DFT results

compound, theory, remark, rate constant k(25 °C) per path for descent of the step by the exchange mechanism [s⁻¹], rate constant k(100 °C) per path for descent of the step by the exchange mechanism [s⁻¹], rate constant k(250 °C) per path for descent of the step by the exchange mechanism [s⁻¹], rate constant k(400 °C) per path for descent of the step by the exchange mechanism [s⁻¹]
isolated Rh adatom at an Mg-alloyed A-type step edge on Rh(111) (Mg in alternate edge sites), transition-state theory on PBEsol, "the same calculation in r2SCAN+rVV10 missed its lab check on barriers; the adatom is metastable, as it's lower once it enters or rearranges the surface; the added element's arrangement is assumed; the prefactor is assumed, and may be tenfold off", 2.9e+08, 1.8e+09, 1.4e+10, 4.3e+10